Calculated properties

Crystal & Symmetry & Theory & Result & experiment \\
\hline
Al2GaN3 & Immm & DFT-r2SCAN & density 5.315 g/cm³; mean distance to the nearest neighbour 2.025 Å; mean distance from N to its 6 nearest neighbours 2.051 Å & - \\
ordered Hf$_{0.5}$Ti$_{0.5}$O$_{2}$ & No. 109 & DFT-HSE06 & density 7.030 g/cm³; mean distance to the nearest neighbour 1.961 Å; lattice constant a 6.667 Å; lattice constant c 6.172 Å; mean distance from Ti to its 6 nearest neighbours 1.973 Å; mean distance from Hf to its 6 nearest neighbours 2.073 Å & Hf0.5Ti0.5O2 (Pbcn): density 7.21 g/cm³ \\
Pd$_{9}$Sn$_{2}$Pb & No. 164 & DFT-r2SCAN & density 11.85 g/cm³; mean distance to the nearest neighbour 2.826 Å; lattice constant a 5.702 Å; lattice constant c 6.981 Å; mean distance from Sn to its 12 nearest neighbours 2.843 Å; mean distance from Pb to its 12 nearest neighbours 2.867 Å & - \\
NiIrCu12 & P-1 & DFT-r2SCAN & density 10.35 g/cm³; mean distance to the nearest neighbour 2.517 Å; lattice constant a 4.393 Å; lattice constant b 5.091 Å; lattice constant c 8.030 Å; mean distance from Ni to its 12 nearest neighbours 2.542 Å & - \\
ZrSOI$_{2}$ & No. 2 & HSE06+D3 & density 4.468 g/cm³; mean distance to the nearest neighbour 2.284 Å; lattice constant a 6.954 Å; lattice constant b 6.992 Å; lattice constant c 7.598 Å; mean distance from S to its nearest neighbour 1.697 Å & - \\
ordered LiBiSe$_{0.25}$S$_{0.75}$ & No. 8 & DFT-r2SCAN & density 5.636 g/cm³; mean distance to the nearest neighbour 2.522 Å; lattice constant a 9.310 Å; lattice constant b 9.112 Å; lattice constant c 8.558 Å; β of the conventional cell 122.5 ° & - \\
Sn2Ge2Si9C & Cm & DFT-r2SCAN & density 3.772 g/cm³; mean distance to the nearest neighbour 2.275 Å; lattice constant a 16.73 Å; lattice constant b 3.845 Å; lattice constant c 9.530 Å; β of the conventional cell 111.6 ° & - \\
La2Y2SnGeO & Cmcm & DFT-r2SCAN & density 6.117 g/cm³; mean distance to the nearest neighbour 2.739 Å; lattice constant a 6.546 Å; lattice constant b 16.78 Å; lattice constant c 6.554 Å; mean distance from Sn to its 9 nearest neighbours 3.285 Å & - \\
Pd$_{4}$NiPt$_{4}$ & No. 139 & DFT-PBEsol & density 16.25 g/cm³; mean distance to the nearest neighbour 2.687 Å; lattice constant a 8.184 Å; lattice constant c 3.858 Å; mean distance from Ni to its 12 nearest neighbours 2.700 Å; mean distance from Pt to its 12 nearest neighbours 2.723 Å & - \\
LuSc5Hf2N8 & Immm & DFT-r2SCAN & density 7.728 g/cm³; mean distance to the nearest neighbour 2.244 Å; lattice constant a 6.412 Å; lattice constant b 6.424 Å; lattice constant c 9.064 Å; mean distance from Sc to its 6 nearest neighbours 2.274 Å & - \\
V8Ga4BC3 & R3m & DFT-r2SCAN & density 6.394 g/cm³; mean distance to the nearest neighbour 2.187 Å; lattice constant a 5.822 Å; lattice constant c 19.46 Å; mean distance from C to its 6 nearest neighbours 2.018 Å; mean distance from B to its 6 nearest neighbours 2.055 Å & - \\
TaTi$_{3}$Nb$_{10}$Pd$_{2}$ & No. 47 & DFT-r2SCAN & density 8.829 g/cm³; mean distance to the nearest neighbour 2.817 Å; lattice constant a 6.413 Å; lattice constant b 6.541 Å; lattice constant c 6.575 Å; mean distance from Ta to its 8 nearest neighbours 2.818 Å & - \\
Pd4SeS7 & P3m1 & r2SCAN+D3(BJ) & density 5.709 g/cm³; mean distance to the nearest neighbour 2.400 Å; lattice constant a 7.159 Å; lattice constant c 4.777 Å; mean distance from Se to its 3 nearest neighbours 2.499 Å; mean distance from S to its 3 nearest neighbours 2.396 Å & - \\
CoNb$_{2}$Se$_{6}$ & No. 12 & r2SCAN+rVV10 & density 6.131 g/cm³; mean distance to the nearest neighbour 2.446 Å; lattice constant a 12.68 Å; lattice constant b 3.356 Å; lattice constant c 10.41 Å; β of the conventional cell 118.4 ° & - \\
Sr$_{2}$Ca$_{2}$MgIn$_{3}$ & No. 160 & DFT-r2SCAN & density 4.138 g/cm³; mean distance to the nearest neighbour 3.396 Å; lattice constant a 5.614 Å; lattice constant c 27.53 Å; mean distance from Sr to its 8 nearest neighbours 3.441 Å; mean distance from Ca to its 8 nearest neighbours 3.441 Å & - \\
Y2Pd3AuZn10 & Cm & DFT-PBEsol & density 8.392 g/cm³; mean distance to the nearest neighbour 2.590 Å; lattice constant a 10.52 Å; lattice constant b 7.659 Å; lattice constant c 7.030 Å; β of the conventional cell 109.7 ° & - \\
CsPbBr3 & Cmcm & DFT-r2SCAN & density 4.957 g/cm³; mean distance to the nearest neighbour 3.162 Å; lattice constant a 4.512 Å; lattice constant b 14.82 Å; lattice constant c 11.62 Å; mean distance from Br to its 2 nearest neighbours 3.048 Å & CsPbBr3 (orthorhombic, Pnma): density 4.86 g/cm³ \\
Fe$_{3}$Ir$_{3}$Co$_{8}$ & No. 65 & DFT-r2SCAN & density 12.06 g/cm³; mean distance to the nearest neighbour 2.488 Å; lattice constant a 3.622 Å; lattice constant b 25.55 Å; lattice constant c 3.619 Å; mean distance from Ir to its 12 nearest neighbours 2.615 Å & - \\
SrAlGaS$_{4}$ & No. 23 & DFT-HSE06 & density 3.119 g/cm³; mean distance to the nearest neighbour 2.392 Å; lattice constant a 5.929 Å; lattice constant b 7.459 Å; lattice constant c 7.524 Å; mean distance from Al to its 4 nearest neighbours 2.258 Å & - \\
ordered HfTaTe$_{0.5}$Se$_{0.5}$ & No. 74 & r2SCAN+D3(BJ) & density 11.74 g/cm³; mean distance to the nearest neighbour 2.779 Å; lattice constant a 4.989 Å; lattice constant b 4.994 Å; lattice constant c 21.01 Å; mean distance from Se to its 5 nearest neighbours 2.725 Å & - \\
PbGeSi16C2 & Cm & DFT-PBEsol & density 3.279 g/cm³; lattice constant a 30.90 Å; lattice constant b 3.677 Å; lattice constant c 6.735 Å; β of the conventional cell 94.37 °; mean distance from Ge to its 4 nearest neighbours 2.357 Å & - \\
Y$_{6}$Cu$_{6}$In$_{2}$Ge & No. 12 & DFT-r2SCAN & density 6.484 g/cm³; mean distance to the nearest neighbour 2.692 Å; lattice constant a 8.389 Å; lattice constant b 13.68 Å; lattice constant c 5.529 Å; β of the conventional cell 100.7 ° & - \\
Ba$_{3}$Si$_{2}$GeO$_{9}$ & No. 166 & DFT-r2SCAN & density 6.221 g/cm³; mean distance to the nearest neighbour 2.042 Å; lattice constant a 5.564 Å; lattice constant c 20.45 Å; mean distance from Si to its 6 nearest neighbours 1.853 Å; mean distance from Ge to its 6 nearest neighbours 1.890 Å & - \\
Cu2AgInP2O8 & C2/m & DFT-HSE06 & density 5.161 g/cm³; mean distance to the nearest neighbour 1.687 Å; lattice constant a 8.699 Å; lattice constant b 5.497 Å; lattice constant c 7.263 Å; β of the conventional cell 90.66 ° & - \\